Computed values

formula, case, functional, remark, Bader effective charge of ruthenium in the ground state [e], "Ru Bader charge (core-hole state, incl. hole charge) [e]"
bare Ru(0001), "surface Ru atom (bonded to 9 Ru, and to I of the adsorbate; level with the adsorbate-free surface's top heavy atom; one of 3 alike) beside reacted EtI (split into C2H5 (on Ru) and I (on Ru)), coverage 0.99 per nm²", r2SCAN on r2SCAN+rVV10 geometries, other products may be lower, -0.01, -0.29
bare RuAl(110), "surface Ru atom (bonded to H, 6 Al and 4 Ru; level with the adsorbate-free surface's top heavy atom; one of 2 alike) beside reacted B2H6 (split into B2H4 (on Ru) and 2 × H (on Ru)), coverage 1.00 per nm²", r2SCAN on r2SCAN+rVV10 geometries, other products may be lower, -1.65, -1.50